rev-vdW-DF2//r2SCAN+rVV10 run on CO2 on hydroxylated bixbyite In2O3(111) with 3.4 bridging OH per nm², molecular adsorbate, areal density 0.56 nm⁻² (remark: not checked against measurements; a bond of the surface opens) finished: adsorption energy (negative if bound) = -0.61 eV